amorphous HfO2 with 6.7 OH per nm², reaction O-H* + HfCp2Me2 → O-Hf(C5H5)2Me* + CH4 (HfCp2Me2 = bis(cyclopentadienyl)dimethylhafnium) at a full inhibitor layer of acetylacetone (enol) (bound by Hacac + OH* → C5H7O2* + H2O; 3.3 per nm²), less one molecule per cell,, 1.19 nm² cell by ωB97M-V//r²SCAN+rVV10 (remark: not checked against measurements; a higher saddle may lie on the way; a spectator ligand has slipped on or left its metal; an unconfirmed saddle; one patch of a glass that a learned potential made) → transition-state energy (relative to the separated reactants) 1.87 eV, activation barrier (from the adsorbed state) 2.59 eV, shift of the transition-state energy by the inhibitor (inhibited less uninhibited surface, each at its best site) 2.20 eV
amorphous Si₃N₄ film surface with NH₂ and NH site densities of 4.3 and 4.3 nm⁻², respectively, reaction Ru(tmm)(CO)3 → Ru(tmm)(CO)2* + CO (Ru(tmm)(CO)3 = tricarbonyl(trimethylenemethane)ruthenium) at a full inhibitor layer of butylamine (bound by BuNH2 → C4H11N*; 1.7 per nm²), less one molecule per cell,, lateral cell area: 1.16 nm² by HSE06-D3(BJ)//r²SCAN+rVV10 (remark: not checked against measurements; a lower path may exist; an unconfirmed saddle; its edge-sharing tetrahedra may be unusually reactive; one patch of a glass that a learned potential made; other bonds change too; the slab has a lower form; the top may be a constrained point on the way into the layer) → transition-state energy (relative to the separated reactants) 0.83 eV, activation barrier (from the adsorbed state) 1.64 eV, shift of the transition-state energy by the inhibitor (inhibited less uninhibited surface, each at its best site) -0.01 eV
α-cristobalite SiO₂(101) surface with 4.9 single silanols/nm², etch step (*O)3HfF + HCl(g) → (*O)2HfClF···*OH (HCl adding across the Hf-O back bond; Hf in place of the reacting Si atom), periodic slab with a lateral area of 1.63 nm² by r²SCAN+rVV10 (remark: this method missed its lab check on barriers) → transition-state energy (relative to the separated reactants) -0.28 eV, reverse barrier 0.48 eV
pristine TiN(100), reaction [C2H5O]* + HfCl4 → Cl* + [C2H5O]HfCl3 at a full inhibitor layer of ethanol (bound by EtOH → C2H5O* + ½ H2; 6.7 per nm²), less one molecule per cell,, lateral cell area: 1.78 nm² by r²SCAN+rVV10 (remark: not checked against measurements; from a constrained structure, not a true saddle; the constraint may raise the top; the products lie above the transition state) → transition-state energy (relative to the separated reactants) -0.37 eV
amorphous Al2O3 with 7.2 OH per nm², reaction PCl3 → PCl2* + Cl*, 1.11 nm² cell by rev-vdW-DF2//r²SCAN+rVV10 (remark: r2SCAN+rVV10 missed its lab check on barriers; a lower path may exist; one patch of a glass that a learned potential made; the slab has a lower form) → transition-state energy (relative to the separated reactants) 0.27 eV
bare Ru(0001), reaction [C6H17N2Si]* + Ti(NMe2)4 → NMe2* + [C6H17N2Si]Ti(NMe2)3* (Ti(NMe2)4 = tetrakis(dimethylamido)titanium) at a full inhibitor layer of bis(dimethylamino)dimethylsilane (bound by SiMe2(NMe2)2 → SiC6H17N2* + ½ H2; 1.9 per nm²), 1.57 nm² cell by r²SCAN+rVV10 (remark: not checked against measurements; from a constrained structure, not a true saddle) → transition-state energy (relative to the separated reactants) 2.28 eV, activation barrier (from the adsorbed state) 2.98 eV
bare W(110), reaction [C4H7O]* + HfCp2Me2 → Me* + [C4H7O]Hf(C5H5)2Me* (HfCp2Me2 = bis(cyclopentadienyl)dimethylhafnium) at a full inhibitor layer of butanal (bound by butanal → C4H7O* + ½ H2; 4.0 per nm²), less one molecule per cell,, 1.48 nm² cell by optB88-vdW//r²SCAN+rVV10 (remark: not checked against measurements) → transition-state energy (relative to the separated reactants) 0.11 eV, activation barrier (from the adsorbed state) 1.16 eV, reaction energy (from the separated reactants to the adsorbed products) -1.27 eV
bare Mo(110) surface, reaction Mo(CO)6 → Mo(CO)5* + CO* at a full inhibitor layer of butylamine (bound by BuNH2 → C4H10N* + ½ H2; 5.9 per nm²), lateral cell area: 1.54 nm² by optB88-vdW//r²SCAN+rVV10 (remark: not checked against measurements; the inhibitors move aside, over an unknown barrier; the top may be a constrained point on the way into the layer) → transition-state energy (relative to the separated reactants) 3.30 eV, shift of the transition-state energy by the inhibitor (inhibited less uninhibited surface, each at its best site) 7.62 eV
bare Cu(111) surface, reaction RuO4 → RuO3* + O* at a full inhibitor layer of ethanol (bound by EtOH → C2H5O* + ½ H2; 4.7 per nm²), lateral cell area: 1.48 nm² by r²SCAN+rVV10 (remark: not checked against measurements; from a constrained structure, not a true saddle; the inhibitors move aside, over an unknown barrier) → transition-state energy (relative to the separated reactants) -3.15 eV, activation barrier (from the adsorbed state) 0.20 eV, shift of the transition-state energy by the inhibitor (inhibited less uninhibited surface, each at its best site) -0.34 eV